Simulation summary

NiCrO4 in Cmcm, (011) surface by DFT-r2SCAN => valence band maximum below the vacuum level 7.35 eV
ThP₂O₇ in P1̄, no. 2 by DFT-r2SCAN => formation energy from the elements -2.97 eV atom⁻¹
CsCu2VSe4 in Ama2, (010) surface by DFT-r2SCAN => surface energy 0.13 J/m2
Hf3Cu2Ag in P4/nmm, neutral Cu vacancy, Cu-rich by DFT-r2SCAN => E_f 1.29 eV
Mg₃Sc₄O₉ in C2/m, no. 12 by DFT-PBEsol => calculated direct gap Eg^dir 3.27 eV
Fe2CoGa in F-43m by DFT-r2SCAN => calculated energy band gap 0.00 eV
Nb₆AgTe(010) surface in Cmcm, no. 63 by DFT-r2SCAN (remark: on (010), next to Ag and Nb) => ΔE‡_diss from H₂O(g) (r²SCAN) 1.28 eV, r²SCAN barrier height ΔE‡ for dissociating adsorbed H₂O 1.65 eV, r2SCAN transition-state energy for H₂O dissociation 1.28 eV, r2SCAN energy of H₂O fragments coadsorbed on neighboring sites 0.65 eV
Ba₃AlO₃NH₂(111) surface in Cmce, no. 64 by r²SCAN+rVV10 (remark: about 1.0 eV less on a face of like energy) => semilocal IP 4.25 eV, electron affinity χ from a semilocal functional 0.67 eV
SrBe₂N₂ in P4/mbm, no. 127 by DFT-HSE06 => calculated direct gap Eg^dir 1.92 eV, calculated band gap with SOC 1.92 eV
Zr₃Al₂C₂ in R3̄m, no. 166 by DFT-r2SCAN => V/N 16.5 Å3/atom
B2 ZrCo in Pm-3m, no spin by r²SCAN+rVV10 => ρ 7.96 g cm⁻³, cohesive energy Ec 5.61 eV atom⁻¹, DOS at EF 1.15 per eV per atom; vs measured: ZrCo (Pm-3m): density 7.7 g/cm³
MgBe₃Se₄ in Amm2, no. 38 by DFT-HSE06 => calculated energy band gap 3.41 eV